Formula  Symmetry  System  Functional  Remark  Result
zinc-blende GeSi  F-43m  B on Ge's site, ordered model, charge -1, no free-carrier scattering, 1e20 defects/cm³  PBEsol (partly with r2SCAN force constants) + T-matrix and Boltzmann transport  the same calculation in r2SCAN missed its lab check on dopants that give free carriers; the real, disordered material conducts heat much less well  average inverse phonon lifetime due to defects at 0.5 THz 0.010 ns⁻¹; average inverse phonon lifetime due to defects at 1 THz 0.17 ns⁻¹; average inverse phonon lifetime due to defects at 1.5 THz 0.97 ns⁻¹; average inverse phonon lifetime due to defects at 2 THz 4.6 ns⁻¹; average inverse phonon lifetime due to defects at 3 THz 59 ns⁻¹; average inverse phonon lifetime due to defects at 4 THz 81 ns⁻¹
zinc-blende BP  F-43m  Cr_B, defect conc. 1E20/cm3, q = +1, 2 unpaired e⁻, excl. free-carrier scattering  PBEsol (partly with r2SCAN force constants) + T-matrix and Boltzmann transport  the same calculation in r2SCAN missed its lab check on dopants that give free carriers; leaves out scattering by the defect's spin or reorientation; from a small supercell, whose images affect the defect strongly  average inverse phonon lifetime due to defects at 1.5 THz 0.28 ns⁻¹; average inverse phonon lifetime due to defects at 2 THz 1.1 ns⁻¹; average inverse phonon lifetime due to defects at 3 THz 20 ns⁻¹; average inverse phonon lifetime due to defects at 4 THz 360 ns⁻¹; average inverse phonon lifetime due to defects at 6 THz 130 ns⁻¹; average inverse phonon lifetime due to defects at 8 THz 150 ns⁻¹
rutile GeO2  P4_2/mnm  Hf_Ge, with 1 × 10²⁰ cm⁻³ of charge-neutral defects  HSE06 (partly with r2SCAN force constants) + T-matrix and Boltzmann transport  the same calculation in r2SCAN missed its lab check  average inverse phonon lifetime due to defects at 1.5 THz 1.5 ns⁻¹; average inverse phonon lifetime due to defects at 2 THz 120 ns⁻¹; average inverse phonon lifetime due to defects at 3 THz 33 ns⁻¹; average inverse phonon lifetime due to defects at 4 THz 130 ns⁻¹; average inverse phonon lifetime due to defects at 6 THz 69 ns⁻¹; average inverse phonon lifetime due to defects at 8 THz 70 ns⁻¹
Si  -  Ar_i, with 1 × 10²⁰ cm⁻³ of charge-neutral defects  PBEsol (partly with r2SCAN force constants) + T-matrix and Boltzmann transport  the same calculation in r2SCAN missed its lab check  average inverse phonon lifetime due to defects at 1 THz 0.16 ns⁻¹; average inverse phonon lifetime due to defects at 1.5 THz 0.97 ns⁻¹; average inverse phonon lifetime due to defects at 2 THz 4.4 ns⁻¹; average inverse phonon lifetime due to defects at 3 THz 83 ns⁻¹; average inverse phonon lifetime due to defects at 4 THz 110 ns⁻¹; average inverse phonon lifetime due to defects at 6 THz 150 ns⁻¹
ZnInGaO4  R3m  Er on Zn's site, ordered model, charge +1, no free-carrier scattering, 1e20 defects/cm³  HSE06 (partly with r2SCAN force constants) + T-matrix and Boltzmann transport  the same calculation in r2SCAN missed its lab check on dopants that give free carriers; the defect's scattering is probably a little low; the real, disordered material conducts heat much less well  average inverse phonon lifetime due to defects at 0.5 THz 0.036 ns⁻¹; average inverse phonon lifetime due to defects at 1 THz 0.69 ns⁻¹; average inverse phonon lifetime due to defects at 1.5 THz 7.2 ns⁻¹; average inverse phonon lifetime due to defects at 2 THz 55 ns⁻¹; average inverse phonon lifetime due to defects at 3 THz 63 ns⁻¹; average inverse phonon lifetime due to defects at 4 THz 50 ns⁻¹
MgO  -  vanadium at the Mg position, charge state 0, 3 unpaired spins, defect concentration 1e20 cm⁻³  PBEsol (partly with r2SCAN force constants) + T-matrix and Boltzmann transport  the same calculation in r2SCAN missed its lab check; leaves out scattering by the defect's spin or reorientation  average inverse phonon lifetime due to defects at 2 THz 0.20 ns⁻¹; average inverse phonon lifetime due to defects at 3 THz 0.96 ns⁻¹; average inverse phonon lifetime due to defects at 4 THz 2.9 ns⁻¹; average inverse phonon lifetime due to defects at 6 THz 17 ns⁻¹; average inverse phonon lifetime due to defects at 8 THz 41 ns⁻¹; average inverse phonon lifetime due to defects at 12 THz 43 ns⁻¹
wurtzite InN  P63mc  vacancy on N's site, charge +3, no free-carrier scattering, 1e20 defects/cm³  HSE06 (partly with r2SCAN force constants) + T-matrix and Boltzmann transport  the same calculation in r2SCAN missed its lab check on dopants that give free carriers; the defect's scattering is probably a little low; a lower structure may have been missed; this charge state may not be the stable one  average inverse phonon lifetime due to defects at 0.5 THz 0.081 ns⁻¹; average inverse phonon lifetime due to defects at 1 THz 1.5 ns⁻¹; average inverse phonon lifetime due to defects at 1.5 THz 11 ns⁻¹; average inverse phonon lifetime due to defects at 2 THz 95 ns⁻¹; average inverse phonon lifetime due to defects at 3 THz 99 ns⁻¹; average inverse phonon lifetime due to defects at 4 THz 76 ns⁻¹
Ge  -  Re_Ge, N_defect = 1e20 cm^-3, charge state -1, free-carrier scattering omitted  PBEsol (partly with r2SCAN force constants) + T-matrix and Boltzmann transport  the same calculation in r2SCAN missed its lab check on dopants that give free carriers; the host's gap nearly or wholly closes in this functional  average inverse phonon lifetime due to defects at 0.5 THz 0.063 ns⁻¹; average inverse phonon lifetime due to defects at 1 THz 1.8 ns⁻¹; average inverse phonon lifetime due to defects at 1.5 THz 65 ns⁻¹; average inverse phonon lifetime due to defects at 2 THz 90 ns⁻¹; average inverse phonon lifetime due to defects at 3 THz 58 ns⁻¹; average inverse phonon lifetime due to defects at 4 THz 15 ns⁻¹
bixbyite In2O3  -  C_In, In site with C2 symmetry, +1 charge state, off-site C resembling an interstitial-vacancy pair, free-carrier scattering neglected, defect concentration 1×10²⁰ cm⁻³  HSE06 (partly with r2SCAN force constants) + T-matrix and Boltzmann transport  the same calculation in r2SCAN missed its lab check on dopants that give free carriers; the defect's scattering is probably a little low; rough, as an atom is too loosely held to be harmonic  average inverse phonon lifetime due to defects at 0.5 THz 0.24 ns⁻¹; average inverse phonon lifetime due to defects at 1 THz 3.9 ns⁻¹; average inverse phonon lifetime due to defects at 1.5 THz 23 ns⁻¹; average inverse phonon lifetime due to defects at 2 THz 89 ns⁻¹; average inverse phonon lifetime due to defects at 3 THz 150 ns⁻¹; average inverse phonon lifetime due to defects at 4 THz 140 ns⁻¹
monoclinic HfO2  P21/c  P on O's site, threefold O site, charge +5, P relaxed off the site, like an interstitial beside a vacancy, no free-carrier scattering, 1e20 defects/cm³  r2SCAN + T-matrix and Boltzmann transport  this method missed its lab check on dopants that give free carriers; the defect's scattering is probably a little low; the host's anharmonic force constants fit less well than usual  average inverse phonon lifetime due to defects at 1.5 THz 18 ns⁻¹; average inverse phonon lifetime due to defects at 2 THz 60 ns⁻¹; average inverse phonon lifetime due to defects at 3 THz 140 ns⁻¹; average inverse phonon lifetime due to defects at 4 THz 160 ns⁻¹; average inverse phonon lifetime due to defects at 6 THz 190 ns⁻¹; average inverse phonon lifetime due to defects at 8 THz 210 ns⁻¹
ZnO  -  As_O, N_defect = 1e20 cm^-3, charge state -1, free-carrier scattering omitted  r2SCAN + T-matrix and Boltzmann transport  this method missed its lab check on dopants that give free carriers; the defect's scattering is probably a little low  average inverse phonon lifetime due to defects at 1.5 THz 20 ns⁻¹; average inverse phonon lifetime due to defects at 2 THz 140 ns⁻¹; average inverse phonon lifetime due to defects at 3 THz 59 ns⁻¹; average inverse phonon lifetime due to defects at 4 THz 66 ns⁻¹
cubic BAs  F-43m  interstitial F, charge -1, no free-carrier scattering, 1e20 defects/cm³  r2SCAN + T-matrix and Boltzmann transport  this method missed its lab check on dopants that give free carriers  average inverse phonon lifetime due to defects at 1.5 THz 0.14 ns⁻¹; average inverse phonon lifetime due to defects at 2 THz 0.48 ns⁻¹; average inverse phonon lifetime due to defects at 3 THz 3.2 ns⁻¹; average inverse phonon lifetime due to defects at 4 THz 18 ns⁻¹; average inverse phonon lifetime due to defects at 6 THz 23 ns⁻¹; average inverse phonon lifetime due to defects at 8 THz 14 ns⁻¹
3C-SiC  -  Al_Si, N_defect = 1e20 cm^-3, charge state -1, free-carrier scattering omitted  HSE06 (partly with r2SCAN force constants) + T-matrix and Boltzmann transport  the same calculation in r2SCAN missed its lab check on dopants that give free carriers; the defect's scattering is probably a little low  average inverse phonon lifetime due to defects at 2 THz 0.012 ns⁻¹; average inverse phonon lifetime due to defects at 3 THz 0.058 ns⁻¹; average inverse phonon lifetime due to defects at 4 THz 0.20 ns⁻¹; average inverse phonon lifetime due to defects at 6 THz 1.8 ns⁻¹; average inverse phonon lifetime due to defects at 8 THz 14 ns⁻¹; average inverse phonon lifetime due to defects at 12 THz 19 ns⁻¹
GaP  -  As_P, with 1 × 10²⁰ cm⁻³ of charge-neutral defects  PBEsol (partly with r2SCAN force constants) + T-matrix and Boltzmann transport  the same calculation in r2SCAN missed its lab check  average inverse phonon lifetime due to defects at 0.5 THz 0.0047 ns⁻¹; average inverse phonon lifetime due to defects at 1 THz 0.093 ns⁻¹; average inverse phonon lifetime due to defects at 1.5 THz 0.76 ns⁻¹; average inverse phonon lifetime due to defects at 2 THz 7.4 ns⁻¹; average inverse phonon lifetime due to defects at 3 THz 21 ns⁻¹
cubic AlP  -  Sn_P, N_defect = 1e20 cm^-3, charge state -1, free-carrier scattering omitted  HSE06 (partly with r2SCAN force constants) + T-matrix and Boltzmann transport  the same calculation in r2SCAN missed its lab check on dopants that give free carriers; the defect's scattering is probably a little low  average inverse phonon lifetime due to defects at 1 THz 0.55 ns⁻¹; average inverse phonon lifetime due to defects at 1.5 THz 5.3 ns⁻¹; average inverse phonon lifetime due to defects at 2 THz 67 ns⁻¹; average inverse phonon lifetime due to defects at 3 THz 110 ns⁻¹; average inverse phonon lifetime due to defects at 4 THz 110 ns⁻¹; average inverse phonon lifetime due to defects at 6 THz 100 ns⁻¹
GaAs  -  O_i, with 1 × 10²⁰ cm⁻³ of charge-neutral defects  r2SCAN + T-matrix and Boltzmann transport  this method missed its lab check; rough, as an atom is too loosely held to be harmonic; its structure depends on the supercell's size  average inverse phonon lifetime due to defects at 0.5 THz 0.091 ns⁻¹; average inverse phonon lifetime due to defects at 1 THz 0.62 ns⁻¹; average inverse phonon lifetime due to defects at 1.5 THz 3.1 ns⁻¹; average inverse phonon lifetime due to defects at 2 THz 35 ns⁻¹; average inverse phonon lifetime due to defects at 3 THz 36 ns⁻¹; average inverse phonon lifetime due to defects at 4 THz 6.0 ns⁻¹
β-Si3N4  P63/m  vacancy on N's site, 6h N site, charge +1, no free-carrier scattering, 1e20 defects/cm³  PBEsol (partly with r2SCAN force constants) + T-matrix and Boltzmann transport  the same calculation in r2SCAN missed its lab check on dopants that give free carriers; the defect's scattering is probably a little low; this method makes the pure crystal's conductivity far too high; a lower structure may have been missed; this charge state may not be the stable one  average inverse phonon lifetime due to defects at 2 THz 1.8 ns⁻¹; average inverse phonon lifetime due to defects at 3 THz 59 ns⁻¹; average inverse phonon lifetime due to defects at 4 THz 100 ns⁻¹; average inverse phonon lifetime due to defects at 6 THz 100 ns⁻¹; average inverse phonon lifetime due to defects at 8 THz 100 ns⁻¹; average inverse phonon lifetime due to defects at 12 THz 110 ns⁻¹
AlN  -  aluminum vacancies, N_defect = 1e20 cm^-3, charge state -3, free-carrier scattering omitted  HSE06 (partly with r2SCAN force constants) + T-matrix and Boltzmann transport  the same calculation in r2SCAN missed its lab check on dopants that give free carriers; the defect's scattering is probably a little low; a lower structure may have been missed; this charge state may not be the stable one  average inverse phonon lifetime due to defects at 2 THz 1.6 ns⁻¹; average inverse phonon lifetime due to defects at 3 THz 12 ns⁻¹; average inverse phonon lifetime due to defects at 4 THz 54 ns⁻¹; average inverse phonon lifetime due to defects at 6 THz 150 ns⁻¹; average inverse phonon lifetime due to defects at 8 THz 170 ns⁻¹; average inverse phonon lifetime due to defects at 12 THz 140 ns⁻¹
cubic diamond (C)  -  Cl_i, N_defect = 1e20 cm^-3, charge state +1, free-carrier scattering omitted  HSE06 (partly with r2SCAN force constants) + T-matrix and Boltzmann transport  the same calculation in r2SCAN missed its lab check on dopants that give free carriers; from a small supercell, whose images affect the defect strongly  average inverse phonon lifetime due to defects at 4 THz 1.4 ns⁻¹; average inverse phonon lifetime due to defects at 6 THz 110 ns⁻¹; average inverse phonon lifetime due to defects at 8 THz 46 ns⁻¹; average inverse phonon lifetime due to defects at 12 THz 190 ns⁻¹; average inverse phonon lifetime due to defects at 16 THz 150 ns⁻¹; average inverse phonon lifetime due to defects at 24 THz 150 ns⁻¹
BN  F-43m  interstitial H, neutral, 1 unpaired electron, 1e20 defects/cm³  HSE06 (partly with r2SCAN force constants) + T-matrix and Boltzmann transport  the same calculation in r2SCAN missed its lab check; leaves out scattering by the defect's spin or reorientation; from a small supercell, whose images affect the defect strongly  average inverse phonon lifetime due to defects at 3 THz 0.045 ns⁻¹; average inverse phonon lifetime due to defects at 4 THz 0.16 ns⁻¹; average inverse phonon lifetime due to defects at 6 THz 1.0 ns⁻¹; average inverse phonon lifetime due to defects at 8 THz 4.7 ns⁻¹; average inverse phonon lifetime due to defects at 12 THz 92 ns⁻¹; average inverse phonon lifetime due to defects at 16 THz 83 ns⁻¹
β-Ga2O3  C2/m  vacancy on O's site, fourfold O site, neutral, 1e20 defects/cm³  HSE06 (partly with r2SCAN force constants) + T-matrix and Boltzmann transport  the same calculation in r2SCAN missed its lab check; the longest shear waves are probably too slow; a lower structure may have been missed; this charge state may not be the stable one  average inverse phonon lifetime due to defects at 1 THz 0.74 ns⁻¹
zinc-blende InAs  F-43m  Be on In's site, charge -1, no free-carrier scattering, 1e20 defects/cm³  PBEsol (partly with r2SCAN force constants) + T-matrix and Boltzmann transport  the same calculation in r2SCAN missed its lab check on dopants that give free carriers; the defect's scattering is probably a little low; the host's gap nearly or wholly closes in this functional  average inverse phonon lifetime due to defects at 0.5 THz 0.11 ns⁻¹; average inverse phonon lifetime due to defects at 1 THz 3.2 ns⁻¹; average inverse phonon lifetime due to defects at 1.5 THz 41 ns⁻¹; average inverse phonon lifetime due to defects at 2 THz 57 ns⁻¹
α-Al2O3  -  Mn_Al, defect conc. 1E20/cm3, q = -1, 5 unpaired e⁻, excl. free-carrier scattering  HSE06 (partly with r2SCAN force constants) + T-matrix and Boltzmann transport  the same calculation in r2SCAN missed its lab check on dopants that give free carriers; the defect's scattering is probably a little low; leaves out scattering by the defect's spin or reorientation  average inverse phonon lifetime due to defects at 2 THz 0.32 ns⁻¹; average inverse phonon lifetime due to defects at 3 THz 2.2 ns⁻¹; average inverse phonon lifetime due to defects at 4 THz 15 ns⁻¹; average inverse phonon lifetime due to defects at 6 THz 160 ns⁻¹; average inverse phonon lifetime due to defects at 8 THz 98 ns⁻¹; average inverse phonon lifetime due to defects at 12 THz 120 ns⁻¹
monoclinic ZrO2  P2_1/c  oxygen vacancies, 3-fold O site, q = +2, 1e20 cm⁻³ defects, no phonon-carrier scattering  PBEsol (partly with r2SCAN force constants) + T-matrix and Boltzmann transport  the same calculation in r2SCAN missed its lab check on dopants that give free carriers; the defect's scattering is probably a little low; the host's anharmonic force constants fit less well than usual; a lower structure may have been missed; this charge state may not be the stable one  average inverse phonon lifetime due to defects at 1.5 THz 2.7 ns⁻¹; average inverse phonon lifetime due to defects at 2 THz 8.7 ns⁻¹; average inverse phonon lifetime due to defects at 3 THz 66 ns⁻¹; average inverse phonon lifetime due to defects at 4 THz 120 ns⁻¹; average inverse phonon lifetime due to defects at 6 THz 130 ns⁻¹; average inverse phonon lifetime due to defects at 8 THz 150 ns⁻¹